Task: estimate the DD-r2SCANH with spin-orbit coupling result for tetragonal GaCuK$_2$As$_2$ (space group P4$_2$/m).
Answer: E$_g$^dir − E$_g$ (DD-r2SCANH) 0.37 eV